Calculated properties

Co$_2$Sb$_2$O$_5$ in C2/m | r2SCAN+U+rVV10 | mass per unit volume: 5.67 g/cm³ | energy relative to the most stable decomposition products: 86 meV per atom
B$_2$TeS$_2$ in P$\bar{1}$ | r2SCAN+rVV10 | mass per unit volume: 3.63 g/cm³ | energy relative to the most stable decomposition products: 25 meV per atom | cohesive energy: 4.62 eV atom⁻¹
chalcopyrite CuInSe2 in I-42d | r2SCAN+rVV10 | energy released on O$_2$ uptake: 4.09 eV per molecule | O$_2$ mass uptake (step 1): 7.1 %
berlinite (aluminium phosphate) | DFT-r2SCAN | bulk modulus: 33 GPa [experiment: bulk modulus = 36 GPa (berlinite, single crystal, isothermal, K' assumed 4, diamond anvil cell XRD)]